Simulation summary

thermal ALD of MoSi2 on Mo/Si-terminated tetragonal MoSi2(110) from MoF5, then Si2Cl6, then H2, doses: 10 Pa for 2 s then 100 Pa for 10 s then 100 Pa for 10 s, with 5 s purges; a mean-field microkinetic model on rev-vdW-DF2 (worse than guessing on published processes) (remark: this model missed its lab check; growth from the precursor alone may be false; some by-products' volatility is assumed; by-products leave only because the model's crowding weakens their binding; self-limited growth; the outcome rests on a by-product's vapour pressure, which is very unsure); net Mo GPC at 100 °C: 4.2 atoms/nm²; net Si GPC at 100 °C: 8.4 atoms/nm²
thermal ALD of Mo5Si3 on Si-terminated Mo5Si3(110) from MoO2Cl2, then SiH3CH3, doses: 10 Pa for 2 s then 100 Pa for 10 s, with 5 s purges; a mean-field microkinetic model on r2SCAN+rVV10//rev-vdW-DF2 (worse than guessing on published processes) (remark: this model missed its lab check; some by-products' volatility is assumed; saturation is unsure, as dense layers rebuild the surface; no growth of Mo5Si3, with solid C favoured; that may be false, as this functional puts deposition too far uphill; not yet steady); net Mo GPC at 300 °C: 0.00 atoms/nm²; net Si GPC at 300 °C: 0.00 atoms/nm²